Within TASK, an O vacancy near the interface of Al2O3 on As-terminated In0.5Ga0.5As(001) (5.2 Å into the amorphous Al2O3 from interface 2, the lower As-terminated (001) face of In0.5Ga0.5As against Al2O3, at a site bonded to 3 Al) (remark: one site in one model; shallow levels aren't counted) is found to have a lowest-energy charge state over the entire In$_{0.5}$Ga$_{0.5}$As bandgap of 0.00 e.